First-principles data

Task: estimate the DFT-r2SCAN result for tetragonal intermetallic Zr₃MnRu₂ [#123].
Answer: mean Bader atomic volume of zirconium 14.2 Å³, mean Bader atomic volume of manganese 18.9 Å³ and mean Bader atomic volume of ruthenium 21.9 Å³

Q: What does r²SCAN shifted to the HSE06 gap give for trigonal rubidium lanthanum neptunium oxide (Rb₃LaNp₂O₉) [#164]?
A: The photon energy hν at the 1 per micron onset of direct absorption is 4.29 eV, the theoretical energy difference ΔE (absorption onset minus band gap) is 0.62 eV, the photon energy hν at the 10 per micron onset of direct absorption is 4.39 eV, the α_direct at λ = 589 nm is 0.00 per μm and the ideal solar conversion efficiency of a 0.5 micron thick PV cell without phonon-assisted absorption is 0.0 %.

Q: What does DFT-r2SCAN give for trigonal tantalum vanadium gallium carbide (TaV₃Ga₂C₂) [#156]?
A: The elastic constant C11 is 343 GPa, the elastic constant C12 is 93.9 GPa, the elastic constant C13 is 131 GPa, the elastic constant C33 is 318 GPa, the elastic constant C44 is 150 GPa and the elastic constant C14 is -3.7 GPa.

Task: estimate the DFT-r2SCAN result for orthorhombic intermetallic VNiIr₆ [#69].
Answer: ωp 5.46 eV, Fermi-surface rms average of vF 4.17 ×10⁵ m/s, figure of merit ρ0λ 7.66 ×10⁻¹⁶ Ω m², ωp,min 4.74 eV, ωp,max 6.08 eV and resistivity–mean free path product along the best axis 7.12 ×10⁻¹⁶ Ω m²